Computed values

BiOI, sheet, +1% uniaxial strain along a shortest lattice vector by PBE0@PBE → electron affinity 4.1 eV
ordered W$_{0.5}$Mo$_{0.5}$Te$_{2}$, free-standing 2D crystal by DFT (PBE) → electron affinity 3.7 eV
Pb3SO6, sheet by PBE0@PBE → electron affinity 2.6 eV
FeCl3, sheet by DFT-LDA (remark: not the ground state) → electron affinity 7.0 eV
Ge$_{4}$P$_{2}$BrCl, free-standing 2D crystal, in-plane uniaxial ε = +6%, ⊥ shortest lattice translation by r2SCAN meta-GGA (remark: doubtful) → electron affinity 4.3 eV
ordered In$_{0.75}$Ga$_{0.25}$Te, free-standing 2D crystal, lattice fixed to that of In$_{3}$GaSe$_{4}$ by HSE06@PBE (remark: doubtful) → electron affinity 3.6 eV
SbP, free-standing 2D crystal, +1.5% in-plane biaxial strain by revPBE+SOC (remark: doubtful) → electron affinity 3.9 eV
ordered Hf$_{0.5}$Zr$_{0.5}$S$_{2}$, free-standing 2D crystal, uniaxial ε = +1.2% along the shortest lattice translation by r2SCAN meta-GGA → electron affinity 5.2 eV